compound; space group; functional; result
Tl2Cu2S3; Pnma, no. 62; DFT (r2SCAN); "mean Bader basin volume V_Bader of Tl 26.9 Å^3; mean Bader basin volume V_Bader of Cu 13.4 Å^3; mean Bader basin volume V_Bader of S 24.8 Å^3"
MnAl12; Im-3; DFT (r2SCAN); "zz component of the Mn electric-field-gradient tensor in its principal axis system 0.00 ×10²¹ V/m²; zz component of the Al electric-field-gradient tensor in its principal axis system -1.15 ×10²¹ V/m²; (V_xx − V_yy)/V_zz at the Al site 0.95; magnitude of the Al quadrupole coupling constant 4.07 MHz; position of the highest-frequency peak in the aluminum NQR spectrum 1.09 MHz"
Rb5GdCr4O16; P2/m; DFT (r2SCAN); "first-neighbor distance r(Cr–O) 1.60 Å; first-neighbor distance r(Gd–O) 2.31 Å; first-neighbor distance r(Rb–O) 2.72 Å"
KFeCr2O8; P-3; r²SCAN+U shifted to the HSE06 gap; "index of refraction at 589 nm for light polarized perpendicular to the c-axis 2.25; n_c(589 nm) 2.24"